Calculated properties

- In-Zn-O in the amorphous phase (In:Zn at. ratio 1:5), Zn atom (with a share of the trapped electrons; neighbours O at 2.00, 2.03 and 2.06 Å; nearest metal Zn at 2.53 Å; 1.88 Å from the defect) at an O vacancy holding one H (charge -1; as H on metal; the missing O was bonded to 4 Zn; nearest metals Zn at 1.7 Å, Zn at 1.8 Å, Zn at 1.9 Å, Zn at 2.1 Å and Zn at 3.2 Å): r2SCAN (remark: a learned potential made the glass; it may ionize in a larger cell; metals trap two of the electrons, and in HSE06 such forms are almost never as stable as charge +1) defect-induced increase in the s-electron population of the atom's sphere 0.08
- amorphous In-Ga oxide (In:Ga = 1:2), Ga atom (with a share of the trapped electrons; neighbours O at 1.91, 1.98, 2.08 and 2.10 Å; nearest metal In at 2.75 Å; 1.63 Å from the defect) at an O vacancy holding one H (charge -1; as H on metal; the missing O was bonded to 1 In and 2 Ga; nearest metals Ga at 1.6 Å, In at 1.7 Å, Ga at 2.1 Å, Ga at 3.2 Å and Ga at 3.8 Å): r2SCAN (remark: a learned potential made the glass; metals trap two of the electrons, and in HSE06 such forms are almost never as stable as charge +1) defect-induced increase in the s-electron population of the atom's sphere 0.08
- amorphous 10:1:1 indium-gallium-zinc oxide, In atom (with a share of the trapped electrons; neighbours O at 2.25, 2.26, 2.26 and 2.36 Å; nearest metal Zn at 3.04 Å; 1.9 Å from the defect) at an O vacancy with one H 2.6 Å away (charge -1; as H on metal; the missing O was bonded to 3 In; the metals nearest to the vacant site are In at 1.9 Å, In at 2.2 Å, In at 2.3 Å, In at 2.9 Å and Zn at 3.2 Å): r2SCAN (remark: a learned potential made the glass; it may ionize in a larger cell; metals trap two of the electrons, and in HSE06 such forms are almost never as stable as charge +1) defect-induced increase in the s-electron population of the atom's sphere 0.15
- amorphous 2:1:2 indium-gallium-zinc oxide, In atom (with a share of the trapped electrons; neighbours O at 2.09, 2.12, 2.19 and 2.22 Å; nearest metal In at 2.87 Å; 4.29 Å from the defect) at interstitial H (charge -1; as a hydroxyl; nearest metals Zn at 2.5 Å, In at 2.8 Å, In at 3.0 Å, In at 3.1 Å and Zn at 3.2 Å): r2SCAN (remark: a learned potential made the glass; metals trap two of the electrons, and in HSE06 such forms are almost never as stable as charge +1) defect-induced increase in the s-electron population of the atom's sphere 0.07
- amorphous 2:3:1 indium-gallium-zinc oxide, In atom (with a share of the trapped electrons; neighbours O at 2.05, 2.16, 2.27 and 2.29 Å; nearest metal Ga at 2.57 Å; 3.15 Å from the defect) at interstitial H (charge -1; as a hydroxyl; nearest metals Ga at 2.3 Å, Zn at 2.5 Å, Zn at 2.8 Å, Ga at 2.9 Å and In at 2.9 Å): r2SCAN (remark: a learned potential made the glass; it may ionize in a larger cell; metals trap two of the electrons, and in HSE06 such forms are almost never as stable as charge +1) defect-induced increase in the s-electron population of the atom's sphere 0.17
- In-Zn-O in the amorphous phase (In:Zn at. ratio 1:2), Zn atom (with a share of the trapped electrons; neighbours O at 1.98, 2.00 and 2.01 Å; nearest metal In at 2.58 Å; 1.82 Å from the defect) at an O vacancy (charge 0; the missing O was bonded to 2 In and 2 Zn; nearest metals In at 1.8 Å, Zn at 1.8 Å, Zn at 2.5 Å, In at 2.7 Å and Zn at 3.1 Å): r2SCAN (remark: a learned potential made the glass) defect-induced increase in the s-electron population of the atom's sphere 0.05
- In-Zn-O in the amorphous phase (In:Zn at. ratio 2:1), In atom (with a share of the trapped electrons; neighbours O at 2.11, 2.21, 2.27 and 2.52 Å; nearest metal In at 2.86 Å; 1.65 Å from the defect) at an O vacancy (charge 0; the missing O was bonded to 3 In and 1 Zn; nearest metals In at 1.6 Å, Zn at 1.8 Å, In at 2.0 Å, In at 2.9 Å and In at 3.7 Å): r2SCAN (remark: a learned potential made the glass; includes a lasting rearrangement of the glass) defect-induced increase in the s-electron population of the atom's sphere 0.19
- Ga-Zn-O in the amorphous phase (Ga:Zn at. ratio 2:1), Zn atom (with a share of the trapped electrons; neighbours O at 2.01, 2.01 and 2.23 Å; nearest metal Ga at 2.49 Å; 1.6 Å from the defect) at an O vacancy (charge 0; the missing O was bonded to 2 Ga and 1 Zn; nearest metals Zn at 1.6 Å, Ga at 1.7 Å, Ga at 2.4 Å, Ga at 3.1 Å and Ga at 3.2 Å): r2SCAN (remark: a learned potential made the glass) defect-induced increase in the s-electron population of the atom's sphere 0.07
- In-Ga-O in the amorphous phase (In:Ga at. ratio 1:1), Ga atom (with a share of the trapped electrons; neighbours O at 1.90, 1.92 and 1.94 Å; nearest metal In at 2.65 Å; 1.74 Å from the defect) at an O vacancy with one H 3.2 Å away (charge -1; as H on metal; the missing O was bonded to 1 In and 2 Ga; the metals nearest to the vacant site are In at 1.7 Å, Ga at 1.7 Å, Ga at 2.2 Å, Ga at 2.6 Å and Ga at 3.5 Å): r2SCAN (remark: a learned potential made the glass; metals trap two of the electrons, and in HSE06 such forms are almost never as stable as charge +1; includes a lasting rearrangement of the glass) defect-induced increase in the s-electron population of the atom's sphere 0.10
- amorphous InGaZnO4 generated with a cooling rate of 3 K/ps, Ga atom (with a share of the trapped electrons; neighbours O at 1.88, 1.89 and 1.92 Å; nearest metal Ga at 2.60 Å; 1.68 Å from the defect) at an O vacancy with one H 3.7 Å away (charge -1; as H on metal; the missing O was bonded to 1 In, 1 Ga and 2 Zn; the metals nearest to the vacant site are Ga at 1.2 Å, Ga at 1.7 Å, Ga at 2.8 Å, Zn at 3.0 Å and In at 3.3 Å): r2SCAN (remark: a learned potential made the glass; it may ionize in a larger cell; metals trap two of the electrons, and in HSE06 such forms are almost never as stable as charge +1) defect-induced increase in the s-electron population of the atom's sphere 0.11
- Ga-Zn-O in the amorphous phase (Ga:Zn at. ratio 1:2), Zn atom (with a share of the trapped electrons; neighbours O at 1.93, 2.04 and 2.05 Å; nearest metal Zn at 2.48 Å; 4.13 Å from the defect) at interstitial H (charge -1; as a hydroxyl; nearest metals Zn at 2.3 Å, Zn at 2.4 Å, Zn at 2.6 Å, Zn at 2.7 Å and Ga at 3.0 Å): r2SCAN (remark: a learned potential made the glass; metals trap two of the electrons, and in HSE06 such forms are almost never as stable as charge +1; includes a lasting rearrangement of the glass) defect-induced increase in the s-electron population of the atom's sphere 0.07
- In-Zn-O in the amorphous phase (In:Zn at. ratio 1:3), In atom (with a share of the trapped electrons; neighbours O at 2.20, 2.25, 2.26, 2.27 and 2.38 Å; nearest metal Zn at 2.72 Å; 2.13 Å from the defect) at an O vacancy with one H 3.5 Å away (charge -1; as H on metal; the missing O was bonded to 1 In and 3 Zn; the metals nearest to the vacant site are Zn at 1.5 Å, Zn at 2.0 Å, Zn at 2.1 Å, In at 2.1 Å and In at 3.5 Å): r2SCAN (remark: a learned potential made the glass; it may ionize in a larger cell; metals trap two of the electrons, and in HSE06 such forms are almost never as stable as charge +1) defect-induced increase in the s-electron population of the atom's sphere 0.08
- amorphous 1:1:2 indium-gallium-zinc oxide, In atom (with a share of the trapped electrons; neighbours O at 2.15, 2.24, 2.25 and 2.37 Å; nearest metal Ga at 2.76 Å; 2.87 Å from the defect) at interstitial H (charge -1; as a hydroxyl; nearest metals Zn at 2.4 Å, In at 2.6 Å, In at 2.7 Å, Ga at 2.9 Å and Zn at 2.9 Å): r2SCAN (remark: a learned potential made the glass; it may ionize in a larger cell; metals trap two of the electrons, and in HSE06 such forms are almost never as stable as charge +1; includes a lasting rearrangement of the glass) defect-induced increase in the s-electron population of the atom's sphere 0.17
- amorphous 1:2:1 indium-gallium-zinc oxide, Ga atom (with a share of the trapped electrons; neighbours O at 1.88, 1.89 and 1.92 Å; nearest metal Zn at 2.35 Å; 3.81 Å from the defect) at interstitial H (charge -1; as a hydroxyl; nearest metals Ga at 2.2 Å, Zn at 2.4 Å, Zn at 2.5 Å, Ga at 2.5 Å and Zn at 2.6 Å): r2SCAN (remark: a learned potential made the glass; metals trap two of the electrons, and in HSE06 such forms are almost never as stable as charge +1; includes a lasting rearrangement of the glass) defect-induced increase in the s-electron population of the atom's sphere 0.13
- Ga-Zn-O in the amorphous phase (Ga:Zn at. ratio 1:5), Ga atom (with a share of the trapped electrons; neighbours O at 1.92, 2.01 and 2.02 Å; nearest metal Zn at 2.70 Å; 1.53 Å from the defect) at an O vacancy holding one H (charge -1; as H on metal; the missing O was bonded to 1 Ga and 2 Zn; nearest metals Ga at 1.5 Å, Zn at 1.5 Å, Zn at 1.9 Å, Zn at 3.1 Å and Zn at 3.2 Å): r2SCAN (remark: a learned potential made the glass; it may ionize in a larger cell; metals trap two of the electrons, and in HSE06 such forms are almost never as stable as charge +1) defect-induced increase in the s-electron population of the atom's sphere 0.18
- amorphous 1:3:6 indium-gallium-zinc oxide, In atom (with a share of the trapped electrons; neighbours O at 2.11, 2.19 and 2.19 Å; nearest metal Zn at 2.60 Å; 2.87 Å from the defect) at interstitial H (charge -1; as a hydroxyl; nearest metals Ga at 2.5 Å, Zn at 2.7 Å, Ga at 2.8 Å, Zn at 2.9 Å and In at 2.9 Å): r2SCAN (remark: a learned potential made the glass; metals trap two of the electrons, and in HSE06 such forms are almost never as stable as charge +1; includes a lasting rearrangement of the glass) defect-induced increase in the s-electron population of the atom's sphere 0.18
- amorphous In-Ga-Zn oxide (In:Ga:Zn = 3:1:1), In atom (with a share of the trapped electrons; neighbours O at 2.18, 2.19, 2.29 and 2.58 Å; nearest metal Zn at 2.72 Å; 2.22 Å from the defect) at an O vacancy holding one H (charge -1; as H on metal; the missing O was bonded to 2 In and 2 Zn; nearest metals Zn at 1.9 Å, In at 2.2 Å, In at 2.3 Å, Zn at 2.3 Å and Zn at 3.0 Å): r2SCAN (remark: a learned potential made the glass; it may ionize in a larger cell; metals trap two of the electrons, and in HSE06 such forms are almost never as stable as charge +1) defect-induced increase in the s-electron population of the atom's sphere 0.21
- Ga-Zn-O in the amorphous phase (Ga:Zn at. ratio 5:1), Ga atom (with a share of the trapped electrons; neighbours O at 1.88, 1.92 and 1.95 Å; nearest metal Ga at 2.49 Å; 4.66 Å from the defect) at interstitial H (charge -1; as a hydroxyl; nearest metals Ga at 2.4 Å, Ga at 2.5 Å, Ga at 2.6 Å, Ga at 2.6 Å and Ga at 2.9 Å): r2SCAN (remark: a learned potential made the glass; metals trap two of the electrons; includes a lasting rearrangement of the glass) defect-induced increase in the s-electron population of the atom's sphere 0.07
- In-Zn-O in the amorphous phase (In:Zn at. ratio 5:1), In atom (with a share of the trapped electrons; neighbours O at 2.09, 2.14, 2.16 and 2.33 Å; nearest metal In at 2.95 Å; 2.38 Å from the defect) at an O vacancy holding one H (charge -1; as H on metal; the missing O was bonded to 3 In; nearest metals In at 1.8 Å, In at 2.1 Å, In at 2.4 Å, In at 3.4 Å and In at 3.6 Å): r2SCAN (remark: a learned potential made the glass; it may ionize in a larger cell; metals trap two of the electrons, and in HSE06 such forms are almost never as stable as charge +1) defect-induced increase in the s-electron population of the atom's sphere 0.08
- amorphous 2:1:3 indium-gallium-zinc oxide, In atom (with a share of the trapped electrons; neighbours O at 2.12, 2.37, 2.39, 2.40 and 2.50 Å; nearest metal Zn at 2.70 Å; 2.66 Å from the defect) at interstitial H (charge -1; as a hydroxyl; nearest metals Zn at 2.5 Å, Zn at 2.5 Å, In at 2.7 Å, Ga at 2.7 Å and Zn at 3.2 Å): r2SCAN (remark: a learned potential made the glass; it may ionize in a larger cell; metals trap two of the electrons, and in HSE06 such forms are almost never as stable as charge +1) defect-induced increase in the s-electron population of the atom's sphere 0.15